DFT results

crystal, symmetry, case, functional, remark, result
ZrTiAs, I4/mmm, -, r2SCAN+rVV10, -, density 6.75 g/cm³; energy above competing phases -88 meV/atom; cohesive energy 5.78 eV/atom; states at Fermi level 0.46 per eV per atom
Ga4NbO8, C2/m, -, r2SCAN meta-GGA, -, largest atomic moment 0.26 μB; magnetisation 0.00 T; lead of parallel spins over the best other order -22 meV per magnetic atom
Ca4ZrN4, P-1, neutral missing N atom, r2SCAN meta-GGA, unsure, change of the net moment by a vacancy 0.00 μB
Zr4GaN2, Cmcm, -, r2SCAN meta-GGA, -, elongation of the equilibrium shape 1.09; flatness of the equilibrium shape 1.02; share of the equilibrium shape on its main form of face 42 %; mean surface energy of the equilibrium shape 1.871 J/m²; formation energy of a 5 nm particle -1.132 eV per atom; sphericity of the equilibrium shape 0.92
Hf6Pt7Al16, Fm-3m, (110) surface, r2SCAN meta-GGA, -, surface energy 1.84 J/m²
AgGaSnSe4(101) surface, I-4, -, r2SCAN+rVV10, -, surface energy 0.51 J/m²
Zr4ZnGa10Al, P4mm, -, r2SCAN+rVV10, -, net magnetic moment 0.00 μB per atom
Y16TiMo15O48, P-1, -, r2SCAN meta-GGA, -, shear modulus 72 GPa; Young's modulus 191 GPa